Simulation summary

## pristine RuAl(110), ordered monolayer of the sulfonic acid C10H5F17O3S (R-SO3H → RSO3* + ½ H2, R = 1H,1H,2H,2H-perfluorodecyl), 2.28 molecules per nm², 2 per cell
rev-vdW-DF2 results
remark: this kind of calculation missed its lab check; r2SCAN+rVV10's magnetism here may be an artefact; such changes were mostly too negative
work function shift ΔΦ on coating: -0.29 eV

## clean Ag(111) single-crystal surface, ordered monolayer of the alkyne C20H38 (R-C≡CH → RCC* + ½ H2, R = octadecyl), 4.63 molecules per nm², 1 per cell
rev-vdW-DF2 results
remark: this kind of calculation missed its lab check; such changes were mostly too negative
work function shift ΔΦ on coating: -1.60 eV

## pristine GaN(101̄0), ordered monolayer of the phosphonic acid C4H11O3P (R-PO(OH)2 → RPO3H* + H*, R = butyl, H* on a surface anion), 3.04 molecules per nm², 1 per cell
r2SCAN+rVV10 on rev-vdW-DF2 geometries results
remark: this kind of calculation missed its lab check; such changes were mostly too negative; protons moved, so the layer isn't quite the equation's product
ΔΦ (vacuum level shift, no band bending): 0.57 eV

## clean Cu(100) single-crystal surface, ordered monolayer of the alkyne C8H6 (R-C≡CH → RCC* + ½ H2, R = phenyl), 4.51 molecules per nm², 2 per cell
r2SCAN+rVV10 on rev-vdW-DF2 geometries results
remark: this kind of calculation missed its lab check; such changes were mostly too negative
work function shift ΔΦ on coating: -1.63 eV

## bare Ni(111), ordered monolayer of the amine C10H6F17N (R-NH2 → RNH2*, R = 1H,1H,2H,2H-perfluorodecyl), 3.21 molecules per nm², 1 per cell
BEEF-vdW on rev-vdW-DF2 geometries results
remark: this kind of calculation missed its lab check; such changes were mostly too negative
work function shift ΔΦ on coating: -1.32 eV

## hydroxylated (0001) surface of α-Al₂O₃ with a bridging OH coverage of 15.3 per nm², ordered monolayer of the aminosilane C15H33NSi (O-H* + R-SiMe2(NMe2) → O-SiMe2R* + HNMe2, R = undec-10-enyl), 2.56 molecules per nm², 2 per cell
rev-vdW-DF2 results
remark: this kind of calculation missed its lab check; such changes were mostly too negative
ΔΦ (vacuum level shift, no band bending): 0.41 eV

## clean Re(0001) single-crystal surface, ordered monolayer of the carboxylic acid C5H10O2 (R-COOH → RCOO* + ½ H2, R = butyl), 3.81 molecules per nm², 1 per cell
BEEF-vdW on rev-vdW-DF2 geometries results
remark: this kind of calculation missed its lab check; such changes were mostly too negative
work function shift ΔΦ on coating: -1.31 eV

## bare rutile GeO₂(110), ordered monolayer of the phosphonic acid C10H6F17O3P (R-PO(OH)2 → RPO3H* + H*, R = 1H,1H,2H,2H-perfluorodecyl, H* on a surface anion), 2.8 molecules per nm², 1 per cell
rev-vdW-DF2 results
remark: this kind of calculation missed its lab check; sensitive to the slab's thickness; such changes were mostly too negative
ΔΦ (vacuum level shift, no band bending): -0.93 eV

## clean Rh(111) single-crystal surface, ordered monolayer of the phosphonic acid C6H6F9O3P (R-PO(OH)2 → RPO3H* + ½ H2, R = 1H,1H,2H,2H-perfluorohexyl), 3.22 molecules per nm², 2 per cell
rev-vdW-DF2 results
remark: this kind of calculation missed its lab check; such changes were mostly too negative
work function shift ΔΦ on coating: 0.00 eV

## clean hexagonal La₂O₃(0001), ordered monolayer of the thiol C6H6S (R-SH → RS* + H*, R = phenyl, H* on a surface anion), 2.99 molecules per nm², 2 per cell
r2SCAN+rVV10 on rev-vdW-DF2 geometries results
remark: this kind of calculation missed its lab check; such changes were mostly too negative; includes a rearrangement of the surface
ΔΦ (vacuum level shift, no band bending): 0.29 eV

## bare CoSi2(111), ending in a Si-Co-Si trilayer, ordered monolayer of the carboxylic acid C7H6O2 (R-COOH → RCOO* + ½ H2, R = phenyl), 4.1 molecules per nm², 2 per cell
rev-vdW-DF2 results
remark: this kind of calculation missed its lab check; such changes were mostly too negative
work function shift ΔΦ on coating: -2.56 eV

## bare AlN(10-10), ordered monolayer of the sulfonic acid C8H18O3S (R-SO3H → RSO3* + H*, R = octyl, H* on a surface anion), 2.59 molecules per nm², 2 per cell
optB88-vdW on rev-vdW-DF2 geometries results
remark: this kind of calculation missed its lab check; such changes were mostly too negative
ΔΦ (vacuum level shift, no band bending): -0.33 eV